orthorhombic CdHg3S2Te2 (space group Amm2), neutral Te vacancy (next to 4 Hg), 32-atom simulation cell
functional: HISS+SOC
calculated width of the largest electronic gap close to EF: 1.280 eV
calculated energy of the lowest unoccupied state relative to the highest occupied state: 1.280 eV

monoclinic Cd5ZnS2Se4 (space group Cm), As substituting for Se (site 3 of 4), site fraction 1/12
functional: BEEF-vdW
calculated width of the largest electronic gap close to EF: 0.626 eV
calculated energy of the lowest unoccupied state relative to the highest occupied state: 0.000 eV

monoclinic In3P2As (space group Pm)
functional: HSE06 hybrid DFT
calculated width of the largest electronic gap close to EF: 0.992 eV
calculated energy of the lowest unoccupied state relative to the highest occupied state: 0.992 eV

monoclinic Mg2Cd2Se3Te (space group Cm)
functional: GW (G0W0 from PBE)
calculated width of the largest electronic gap close to EF: 1.914 eV
calculated energy of the lowest unoccupied state relative to the highest occupied state: 1.914 eV